| Compound | Symmetry | Case | Functional | Remark | Result |
|---|---|---|---|---|---|
| Zn₄SeS₃ | P4̄3m | interstitial Ar, an ordered alloy | DD-RSH-CAM | the carriers may be the host's own; a lower state may be missing; this method missed its lab check | transition level ε(+2/0) measured from the VBM 1.36 eV; transition level ε(+2/0) measured down from the CBM 2.35 eV |
| diamond (carbon) | - | substitutional Se atom, net spin 1 μB at charge +1 and 0 μB at charge 0 | r2SCAN | this method missed its lab check | transition level ε(+1/0) measured from the VBM 3.27 eV; transition level ε(+1/0) measured down from the CBM 1.09 eV |
| GaAl₇N₈ | Cm | Li-on-Al substitution, an ordered alloy, on the 2a site with 4 N neighbours at a mean 1.90 Å | DD-RSH-CAM | - | transition level ε(+4/+1) measured from the VBM 0.42 eV; transition level ε(+4/+1) measured down from the CBM 5.57 eV; transition level ε(+1/0) measured from the VBM 0.94 eV; transition level ε(+1/0) measured down from the CBM 5.05 eV; transition level ε(0/−1) measured from the VBM 1.68 eV; transition level ε(0/−1) measured down from the CBM 4.31 eV |
| interstitial Sb atom in phosphosilicate glass with P/Si ratio 1/8 | - | mean over cells' lowest sites | PBEsol on r²SCAN geometries | not checked against measurements; the glass is a bond-switching model; this method may prefer other sites | transition level ε(+1/0) measured from the VBM 2.72 eV; transition level ε(0/−1) measured from the VBM 3.46 eV |